Simulation summary

We ran r2SCAN on the MgPd3P (010) surface in P2_1/m, monoclinic (7.8 Å slab) and found that its surface energy is 1.10 J/m². We ran r2SCAN on the Pd4P (001) surface in I4_1/a, tetragonal (11.1 Å slab) and found that its surface energy is 1.56 J/m².